DFT results

Q: What does r²SCAN+rVV10 give for As2 O9 Si3 in I-43m, No. 217?
A: The formation energy is -2.42 eV/atom.

Task: estimate the r2SCAN meta-GGA result for WO3 (tungstic oxide) in P21/c, No. 14.
Answer: formation energy -2.31 eV/atom
As measured, WO3 (yellow, P21/c) has a formation enthalpy of -200.8 kcal/mol (298 K).

Task: estimate the r2SCAN meta-GGA result for Li1 N4 Ti3 in R-3m, No. 166.
Answer: formation energy -1.68 eV/atom

Q: What does HSE06 hybrid DFT give for Li1 Sb1 Sr1 in P63/mmc, No. 194?
A: The formation energy is -1.08 eV/atom.